1. α-cristobalite SiO2(101) with 4.9 Q3 silanols (single Si-OH) per nm², reaction O-WCl4* + H2S → O-WCl3(SH)* + HCl (co-reactant's ligand exchange; following O-H* + WCl5 → O-WCl4* + HCl; the grafted W is bonded to one O and one OH of the surface), 1.63 nm² cell: HSE06-D3(BJ)//r2SCAN+rVV10 (remark: r2SCAN+rVV10 missed its lab check on barriers; the saddle may be that of another motion) activation barrier from the adsorbed state 0.77 eV, ΔETS with reactants at infinite separation as reference -0.20 eV, reverse barrier from the adsorbed products 0.02 eV, energetic span δE, max(Ej − Ei) with state j after state i, desorption included 0.87 eV
2. (0001) surface of β-Si3N4 terminated by OH (6.0 nm⁻²) and NH (6.0 nm⁻²), etch step (*N)2(*NH)SiF + HF(g) + HF(g) → (*N)(*NH)SiF2 + *NH + HF(g) (HF breaking the Si-N back bond (to *N), with a second HF as the proton's relay), 1.50 nm² cell: HSE06-D3(BJ)//r2SCAN+rVV10 with a ωB97M-V cluster correction (remark: r2SCAN+rVV10 missed its lab check on barriers; the surface is metastable, as it has a lower form) energy barrier from the adsorbed reactants to the transition state 1.31 eV